DFT-PBEsol predicts that hexagonal ZnSe (at a pressure of 2 GPa) has a relative volume change of -2.813 %.
DFT (r2SCAN) gives AuLaGe in P6_3mc, #186 (at a pressure of 1.5 GPa) a relative volume change of -1.780 %.
DFT-PBEsol gives hcp Y (at a pressure of 4.5 GPa) a relative volume change of -9.107 %.
DFT-PBEsol predicts that IrO2 in P4_2/mnm, #136 (at a pressure of 6 GPa) has a relative volume change of -1.941 %.